Compound & Symmetry & Case & Theory & Remark & Result \\
\hline
CsAuTe & Pmma & electrons & r2SCAN + SOC & - & absolute Seebeck coefficient S(T = 900 K) at doping level N = 1e+18 cm⁻³ -528 μV K⁻¹; absolute Seebeck coefficient S(T = 900 K) at doping level N = 1e+19 cm⁻³ -332 μV K⁻¹; absolute Seebeck coefficient S(T = 900 K) at doping level N = 1e+20 cm⁻³ -150 μV K⁻¹ \\
W3MoSe4S4 & P-6m2 & at 600 K & r2SCAN+rVV10 & - & median free path ℓ of the phonons that carry heat 110 nm; κ-weighted median phonon speed 2.8 km/s; median relaxation time of heat-carrying phonons 27 ps \\
Bi$_4$SnS$_7$ & P-3m1 & electrons & r2SCAN + SOC & The undoped crystal's own electrons and holes change the coefficient by 10 μV/K or more up to 10¹⁸ per cm³ at 300 K, up to 10¹⁹ at 600 K and up to 10¹⁹ at 900 K, and the second set's often at heavier doping and lower temperature too. Those values hang on the gap, and on giving electrons and holes the same relaxation time. r2SCAN usually makes a gap too narrow. HSE06 gives these bands a gap of 0.50 eV & absolute Seebeck coefficient S(T = 600 K) at doping level N = 1e+18 cm⁻³ -145 μV K⁻¹; absolute Seebeck coefficient S(T = 600 K) at doping level N = 1e+19 cm⁻³ -168 μV K⁻¹; absolute Seebeck coefficient S(T = 600 K) at doping level N = 1e+20 cm⁻³ -84 μV K⁻¹ \\
lithium ditungstate (Li$_2$W$_2$O$_7$) & P-1 & - & DFT-r2SCAN & - & per-axis rms displacement of Li atoms from equilibrium at 0 K 0.087 angstrom; per-axis rms displacement of W atoms from equilibrium at 0 K 0.030 angstrom; per-axis rms displacement of O atoms from equilibrium at 0 K 0.058 angstrom \\
ZnInPS & R3m & holes & HSE06 + SOC & - & absolute Seebeck coefficient S(T = 600 K) at doping level N = 1e+18 cm⁻³ 586 μV K⁻¹; absolute Seebeck coefficient S(T = 600 K) at doping level N = 1e+19 cm⁻³ 391 μV K⁻¹; absolute Seebeck coefficient S(T = 600 K) at doping level N = 1e+20 cm⁻³ 213 μV K⁻¹; absolute Seebeck coefficient S(T = 600 K) at doping level N = 1e+21 cm⁻³ 71 μV K⁻¹ \\
Rb$_3$MnF$_7$ & P4/mbm & - & r2SCAN+U and HSE06 & - & static dielectric constant κ 7.5 \\
sodium chlorate (NaClO$_3$) & P2$_1$3 & - & DFT-r2SCAN & signs depend on the cell's orientation & piezo constant e14 -0.01 C m⁻² \\
SrNb$_6$O$_{16}$ & Amm2 & holes & HSE06 + SOC & - & absolute Seebeck coefficient S(T = 600 K) at doping level N = 1e+18 cm⁻³ 718 μV K⁻¹; absolute Seebeck coefficient S(T = 600 K) at doping level N = 1e+19 cm⁻³ 519 μV K⁻¹; absolute Seebeck coefficient S(T = 600 K) at doping level N = 1e+20 cm⁻³ 321 μV K⁻¹; absolute Seebeck coefficient S(T = 600 K) at doping level N = 1e+21 cm⁻³ 135 μV K⁻¹ \\